Simulation summary

Calculations on an O atom (in C3H8AlO2; bonded to H and Al; accepting an H bond from O) of the adsorbed product of the step O-AlMe(OiPr)* + H2O → O-Al(OH)(OiPr)* + CH4 (earlier: AlMe2(OiPr) monomer binds at O-H and loses Me as CH4) on hydroxylated hexagonal La2O3(0001), with 10.0 OH per nm² (coverage 0.83 per nm²) with r2SCAN on r2SCAN+rVV10 geometries (remark: one of several forms of this termination; the surface is metastable, as it has a lower form; the product may have lower forms; a little less sure, as it converged slowly) yield a Q_Bader of O (final state, incl. core-hole charge) of -0.85 e and a change in adsorbate Bader electron population from the ground state to the core-hole state (overestimates electron transfer) of 0.13.

Calculations on a surface O atom (bonded to 3 Zn; 2.7 Å below the adsorbate-free surface's top heavy atom) beside intact adsorbed SiMe3(NMe2) on fluorinated wurtzite ZnO(10-10), with 11.9 F per nm² (coverage 0.75 per nm²) with r2SCAN on r2SCAN+rVV10 geometries (remark: the surface is metastable, as it has a lower form; a bond of the surface opens) yield an initial-state Bader charge of O (no core hole) of -1.24 e and a Q_Bader of O (final state, incl. core-hole charge) of -0.77 e.

With r2SCAN on r2SCAN+rVV10 geometries, we obtain for a surface O atom (bonded to H and Si, and to Ga of the adsorbate; level with the adsorbate-free surface's top heavy atom) beside the adsorbed product of the step O-Ga(NMe2)2* + H → O-Ga(NMe2)* + HNMe2 (earlier: Ga(NMe2)3 monomer binds at O-H and loses NMe2 as HNMe2) on SiO₂(101) (α-cristobalite, single SiOH: 4.9 nm⁻²) (coverage = 0.61/nm2) (remark: the product may have lower forms) an initial-state Bader charge of O (no core hole) of -1.46 e and a Q_Bader of O (final state, incl. core-hole charge) of -0.92 e.

With r2SCAN meta-GGA, we obtain for a F dopant on an O site complexed with a Li dopant on a Ga site in monoclinic Ga₂O₃ (charge -1, on the O site with 3 Ga at 1.84 to 1.94 Å and the Ga site with 4 O at 1.84 to 1.87 Å, atom: O with 2 Ga at 1.78 to 1.84 Å and 1 Li at 1.84 Å, 1.8 Å from the defect) a ground-state partial charge on oxygen from Bader analysis of -1.32 e and a shift in the QTAIM atomic charge of O from its value in the defect-free crystal of -0.02 e.